Calculated properties

With r2SCAN meta-GGA, we obtain for SnAs₂S₄ in Pnma, no. 62 a harmonic mean of the directional hole effective masses of 1.495 mₑ.